Simulation summary

Crystal  Symmetry  Functional  Remark  Result
CaNdAlO$_{4}$  Cmmm  r²SCAN  -  shear elastic modulus 107 GPa; E-modulus 266 GPa
SrCa$_{2}$F$_{6}$  P$\bar{6}$  r²SCAN+rVV10  -  net spin moment 0.00 Bohr magnetons per atom
LiGeO2F  Pbca  r²SCAN+rVV10  -  E$_{form}$ -2.33 eV per atom
wurtzite BeSe  -  r²SCAN+rVV10  -  electron DOS mass 0.66 m_0; hole DOS mass 1.31 m_0; minimum energy separation to the next conduction band for states near the CBM 3.87 eV; m*$_{e}$ along the lightest axis 0.29 m_0; largest principal value of the conduction-band effective mass tensor 0.48 m_0; energy separation between the CBM and the opposite-spin conduction band edge 0.00 eV
Th$_{3}$Ge$_{5}$  P$\bar{6}$2m  r²SCAN  -  average volume per atom 23.3 Å³/atom
TeSe$_{2}$  P$\bar{3}$m1  r²SCAN+D4  -  computed band gap 0.20 eV
K$_{27}$Li$_{5}$Si$_{32}$  P1  DD-r²SCANH  -  computed band gap 2.77 eV
CsMgAlH$_{6}$  Imma  r²SCAN  -  E$_{form}$ -0.29 eV per atom
Ti$_{3}$TaO$_{3}$N  P$\bar{6}$2m  r²SCAN  -  average volume per atom 10.5 Å³/atom
SrMg$_{2}$Ga$_{2}$N$_{4}$  P4/m  HSE  -  computed E$_{g}$^dir 2.87 eV; computed band gap in the presence of spin-orbit coupling 2.86 eV
TaPd2  I4/mmm  LDA  -  E$_{form}$ -0.48 eV per atom
Li3Pr2(BO3)3  P21/c  r²SCAN  4f moments left out  net spin moment 0.00 Bohr magnetons per atom